Crystal & Space group & Functional & Magnetic moment per atom [μ_B/atom] \\
\hline
In5Ge3 & P-3 & r2SCAN meta-GGA & 0.00 \\